First-principles data

compound; symmetry; theory; remark; formation energy from the elements [eV per atom]
tetragonal AuZn2Ag; P4/mmm; TM; -; -0.1
rhombohedral CaBi2SnO6; R3; DFT-r2SCAN; -; -1.9
BeCu2PbTe4; P1; DFT-HSE06; doubtful: it includes the strain energy of another functional's geometry; -0.2
orthorhombic TiNbCo5Pt; Pmm2; mBEEF; -; -0.3
Nb3Pt5; P4/mmm; PET-OMat-S (machine-learned potential); -; -0.6
FeCo4Ga3; R-3m; MS-B86bl; doubtful: it includes the strain energy of another functional's geometry; -0.3
Ga2Se2Te; R3m; optPBE-vdW; -; -0.3
hexagonal SrCo2Al9; P6/mmm; PET-OMat-S (machine-learned potential); -; -0.4